DFT results

LiBa2AgO4 (I4/mmm, no. 139) by G0W0 with the Bethe-Salpeter equation (from r2SCAN) (remark: estimated for the indirect exciton, with the direct one at 1.70 eV) → calculated optical gap by G0W0 and the Bethe-Salpeter equation 1.57 eV
Si7AsH7 (P1, no. 1) by G0W0 with the Wannier-Mott model (from r2SCAN) (remark: with the binding by the Wannier-Mott model) → calculated optical gap by G0W0 and the Bethe-Salpeter equation 3.13 eV